{"compound": "interstitial H in amorphous In-Ti-O with an In/Ti atomic ratio of 5/1", "system": "155-atom sample no. 4, Fermi level at the conduction band minimum, against ½H2", "method": "HISS", "remark": "a learned potential made the glass; not checked against measurements; includes a lasting rearrangement of the glass", "lowest formation energy over all sites for a hydroxyl next to two trapped electrons at charge -1 [eV]": 0.21}
{"compound": "interstitial H in amorphous In-Hf-O with an In/Hf atomic ratio of 5/1", "system": "155-atom sample no. 1, Fermi level at the conduction band minimum, against ½H2", "method": "HSE06 (relaxed in HSE06)", "remark": "a learned potential made the glass; not checked against measurements", "site-minimum formation energy, charge +1 [eV]": -1.10, "lowest formation energy over sites at charge -1, considering only hydride configurations at -1 [eV]": 0.96, "lowest formation energy over all sites for a hydroxyl next to two trapped electrons at charge -1 [eV]": 0.07}
{"compound": "an O vacancy in amorphous In-Ga-Zn oxide (In:Ga:Zn = 2:1:1)", "system": "171-atom sample no. 5, Fermi level at the conduction band minimum, against ½O2", "method": "HISS", "remark": "a learned potential made the glass; not checked against measurements", "site-minimum formation energy, charge +2 [eV]": 2.74}
{"compound": "interstitial H in amorphous In-Si-O with an In/Si atomic ratio of 14/1", "system": "152-atom sample no. 4, Fermi level at the conduction band minimum, against ½H2", "method": "HISS", "remark": "a learned potential made the glass; not checked against measurements", "site-minimum formation energy, charge +1 [eV]": -1.00, "lowest formation energy over sites at charge -1, considering only hydride configurations at -1 [eV]": 1.09}